Calculations on VCa3Cl8 (R-3m) with r²SCAN+U+rVV10 yield a distance to the next valence band of its spin of 0.03 eV.

Calculations on PuTbNa2Te4 (P2/m) with r²SCAN+rVV10 yield a distance to the next valence band of its spin of 0.12 eV.

Calculations on K3TlNp2S6 (C2/m) with r²SCAN+rVV10 yield a distance to the next valence band of its spin of 0.23 eV.

With r²SCAN+U, we obtain for KCr5O8 (C2/m) a distance to the next valence band of its spin of 0.03 eV.

Calculations on ReCeK2O6 (P4mm) with r²SCAN+U yield a distance to the next valence band of its spin of 2.16 eV.

Calculations on Cr2MgCuBa2F14 (C2/c) with r²SCAN+U yield a distance to the next valence band of its spin of 0.00 eV and a distance to the valence top of the other spin of 0.96 eV.

Calculations on BiMnO(PO4) (P-1) with r²SCAN+U yield a distance to the next valence band of its spin of 0.00 eV.

Calculations on Li5NiF8 (Cmmm) with r²SCAN+U yield a distance to the next valence band of its spin of 0.91 eV and a distance to the valence top of the other spin of 0.83 eV.

Calculations on NiMg7O8 (P4/mmm) with r²SCAN+U yield a distance to the next valence band of its spin of 0.00 eV.

Calculations on BiAgKCl6 (C2) with r²SCAN+rVV10 yield a distance to the next valence band of its spin of 0.01 eV.

With r²SCAN+U, we obtain for Mn2O(PO4)2 (Pnma) a distance to the next valence band of its spin of 0.00 eV.

With r²SCAN+U, we obtain for IrCo2Sr3O9 (C2) a distance to the next valence band of its spin of 0.00 eV.